| Crystal | Symmetry | Case | Theory | Result | experimental value |
|---|---|---|---|---|---|
| tetragonal Cd3 Mg2 Se5 | I$\bar{4}$m2 | ε$_{biax}$ = +1% in the (001) plane, all other strains zero | optB86b-vdW | computed band gap 1.15 eV | - |
| Na2PtSe2 | Cmc21 | +1.2% uniaxial strain along [010] | evGW@r2SCAN | computed band gap 2.33 eV | - |
| As2Te5 | Fdd2 | - | DFT (LDA) | lowest optical phonon frequency at Γ (imaginary shown as negative) -31.47 cm-1 | - |
| Cs3FI2 | P-3m1 | - | DFT-PBEsol | electron band mass 0.37 m_0 | - |
| rhombohedral Cs1 H2 Na1 Pt1 | R3m | - | WC | electron band mass 0.68 m_0 | - |
| tetragonal Ag1 Hf2 Nb1 | P4/mmm | - | PET-MAD-S 1.6 (machine-learned potential) | shear modulus (VRH average) 37.86 GPa; aggregate Young's modulus Y (VRH) 102.1 GPa; elastic modulus C$_{11}$ 136.5 GPa; elastic modulus C$_{12}$ 114.8 GPa; elastic modulus C$_{13}$ 92.70 GPa; elastic modulus C$_{33}$ 137.3 GPa | - |
| orthorhombic Ir2 Mo1 Zr3 | Cmmm | - | hybrid DFT (HSE06) | computed band gap 0.00 eV | - |
| In4Al2AsSb5 | P3m1 | - | DFT (LDA) | E$_{f}$ -0.13 eV per atom | - |
| orthorhombic B1 Pd2 | Pnnm | - | DFT (LDA) | computed band gap 0.00 eV | - |
| tetragonal In2 S1 Sn1 | I$\bar{4}$2d | - | DFT-PBEsol | lowest optical phonon frequency at Γ (imaginary shown as negative) 36.73 cm-1; average κ$_{L}$ at 300 K 3.458 W/m-K; phonon thermal conductivity perpendicular to the c-axis at 300 K 3.544 W/m-K; c-axis lattice thermal conductivity at 300 K 3.285 W/m-K; directionally averaged lattice thermal conductivity at 300 K without isotope scattering 3.482 W/m-K | - |
| PdNi2AgSn2 | Cmmm | +2.4% biaxial strain in the (100) plane, other dimensions held | HSE12s | computed band gap 0.00 eV | - |
| Ba2SrMg2Sb4 | C2/m | on the lattice of Ba2SrMg2As4 | DFT (r2SCAN) | average nearest-neighbor distance 2.917 angstrom; mean first-shell distance ⟨R⟩ for the Sb site 2.772 angstrom | - |
| monoclinic Ge2 O7 Sr1 Zr1 | C2 | - | DFT (r2SCAN) | unit-cell edge length a 7.211 angstrom; b-axis lattice constant 8.888 angstrom; cell length c 4.859 angstrom; ρ 4.724 g/cm^3; average nearest-neighbor distance 1.834 angstrom; lattice parameter β (conventional cell) 100.1 deg | - |
| hexagonal Ba2 Bi2 Mg2 O1 | P6$_{3}$/mmc | - | DFT (r2SCAN) | ρ 6.028 g/cm^3; average nearest-neighbor distance 2.593 angstrom; unit-cell edge length a 4.858 angstrom; cell length c 20.41 angstrom; average nearest-neighbor distance at the 3-coordinate Bi site 2.940 angstrom | - |
| zincblende indium antimonide | F$\bar{4}$3m | uniaxially strained by +2.4% along [001], zero transverse strain | BEEF-vdW | computed band gap 0.00 eV | unstrained InSb (sphalerite, F-43m): band gap 0.17 eV (300 K, direct) |
| rhombohedral Ga5 P3 Sb2 | R3m | (11$\bar{2}$0)-plane biaxial strain: +3% | DFT (r2SCAN) | strain-induced change in total energy 18.73 meV per atom; mean in-plane stress (negative in compression) 4.155 GPa | - |